r2SCAN+rVV10//rev-vdW-DF2 run on loss of one O atom from adsorbed HCO to the Ru(10-15) surface, leaving CH* and O* (remark: not checked against measurements) finished: reaction energy (each species adsorbed separately) = -1.07 eV
optB88-vdW//r2SCAN+rVV10 run on bare Mo(110), reaction BuSH → SBu* + H* (by S-H scission; BuSH = butanethiol), 1.12 nm² cell (remark: not checked against measurements) finished: reaction energy (from the separated reactants to the adsorbed products) = -3.40 eV